DFT results

compound  symmetry  theory  formation energy per atom [eV atom⁻¹]  measured
Ni3Bi2S2  I213  r2SCAN meta-GGA  -0.32  -
PrSI  P21/c  GGA-PBE  -1.79  -
NaMn2AlO6  C2/m  r2SCAN+rVV10  -2.41  -
Ta3Ni4IrPt2  Pmmn  r2SCAN meta-GGA  -0.48  -
RbOH·2H2O  P42mc  r2SCAN+rVV10  -1.21  RbOH(H2O)2 (phase not stated): formation enthalpy -250.8 kcal/mol, or -1.208 eV/atom (298 K)
ScZrN2  I41/amd  r2SCAN meta-GGA  -2.10  -
Fe2AsS3  P21  r2SCAN meta-GGA  -0.34  -
LiBC  P-6m2  r2SCAN meta-GGA  -0.43  -